Computed values

ScGaAlInO<sub>6</sub> (space group R3), +0.75% [0001] uniaxial strain by SevenNet-0+D3(BJ) (machine-learned potential) (remark: without LO-TO splitting) → highest Γ-point phonon frequency 655 cm-1
Ga<sub>3</sub>AlPAs<sub>3</sub> (space group Amm2), uniaxial ε_[010] = +1.6%, ε<sub>⊥</sub> = 0 by PBE → ⟨d<sub>NN</sub>⟩ 2.451 Å, shortest Al–neighbor distance in the first coordination shell 2.464 Å, maximum distance from Al to its first-shell neighbors 2.474 Å
aluminum lead tantalum oxide (AlPb<sub>2</sub>TaO<sub>6</sub>) (space group Pmm2) by r2SCAN (remark: doubtful: it includes the strain energy of another functional's geometry) → enthalpy of formation -2.5 eV atom⁻¹
sodium hydride (NaH) (space group Fm-3m) by HSE06@PBE → calculated smallest direct gap 5.815 eV
TiRuIrAl intermetallic (space group P4mm), (110)-plane biaxial strain: +1.2% by PBE → volume per atom 14 Å^3/atom
beryllium magnesium mercury sulfide (BeMg<sub>3</sub>Hg<sub>3</sub>S<sub>7</sub>) (space group R3m), (0001)-plane biaxial strain: +0.5% by LDA → CBM effective mass 0.12 m₀
Hf<sub>2</sub>TaCN<sub>2</sub> (space group Pm) by SCAN → electronic DOS in a window of about ±0.4 eV centered on the Fermi energy 0.264 states/eV per atom
ordered Si<sub>0.5</sub>Ge<sub>0.5</sub> (space group I-4m2), (001)-plane biaxial strain: -2.4% by RPBE → calculated smallest direct gap 0.747 eV